FeMn (Pm-3m); DFT-PBEsol; formation enthalpy: 0.1 eV per atom
AuCuSn₂ (Pnnm); rev-vdW-DF2 (remark: doubtful: it includes the strain energy of another functional's geometry); formation enthalpy: 0.0 eV per atom
Li₄Ga₄Al₂SnGe (Cm); DFT-PBEsol; formation enthalpy: -0.2 eV per atom
NbWTe₄ (Cm); DFT (LDA); formation enthalpy: -0.2 eV per atom
C40 tantalum disilicide; DFT-PBE; formation enthalpy: -0.5 eV per atom; vs observed: formation enthalpy -28 kcal/mol (C40)
Sn₂Pb₂SeS₃ (I4/mmm); DFT-PBE (remark: doubtful: it includes the strain energy of another functional's geometry); formation enthalpy: -0.5 eV per atom
wulfenite (lead molybdenum oxide) (I4₁/a); DFT-PBE; formation enthalpy: -1.8 eV per atom; vs observed: formation enthalpy -1051.9 kJ/mol (wulfenite, 298.15 K)
GeSi4 (C2/m); PET-OMat-S (machine-learned potential); formation enthalpy: 0.0 eV per atom
PtPdSe2S2 (Pc), sheet, 1 layer; DFT (LDA) (remark: doubtful: it includes the strain energy of another functional's geometry); formation enthalpy: -0.2 eV per atom
Zn₂GeSiN₄ (Pc); MACE-MPA-0 (machine-learned potential); formation enthalpy: -0.5 eV per atom
La3YAl4O12 (Im-3m); DFT-PBEsol; formation enthalpy: -3.4 eV per atom
Mg₂SSe (R3m); DFT-PBE; formation enthalpy: -1.3 eV per atom
V₃Cr₃Si₂ (R32); DFT (r2SCAN); formation enthalpy: -0.4 eV per atom
WTe₂ (tungsten(IV) telluride) (Pmn2₁); SevenNet-0 (machine-learned potential) (remark: doubtful: it includes the strain energy of another functional's geometry); formation enthalpy: -0.2 eV per atom; vs observed: formation enthalpy -38 kJ/mol (single crystal, 298.15 K, fluorine combustion calorimetry)
NiRu₃Si₈ (Pm-3m); DFT (r2SCAN) (remark: doubtful: it includes the strain energy of another functional's geometry); formation enthalpy: -0.3 eV per atom
CaTe₂ (Pa-3); DFT-PBEsol; formation enthalpy: -1.0 eV per atom